Q: What does r2SCAN+rVV10 give for antipolar orthorhombic (Pbca) Hf0.5Zr0.5O2 with Sc on 6.25% of the cation sites and compensating vacancies on 1.56% of the O sites (clamped to the polar phase's (001) plane at -2% biaxial strain, in its own lowest orientation, one quasi-random Hf15Zr15Sc2O63 cell)?
A: The Bader charge of Sc (average) is 2.11 e, the Bader charge of Hf (average) is 2.73 e, the Bader charge of Zr (average) is 2.69 e and the Bader charge of O (average) is -1.35 e.

Q: What does r2SCAN+rVV10 give for Sc-doped polar orthorhombic ZrO<sub>2</sub> (Pca2₁) with Sc on 6.25% of cation sites and charge-compensating vacancies on 1.56% of O sites ((001) film at 0% biaxial strain, one quasi-random Zr30Sc2O63 cell)?
A: The Bader charge of Sc (average) is 2.12 e, the Bader charge of Zr (average) is 2.69 e and the Bader charge of O (average) is -1.35 e.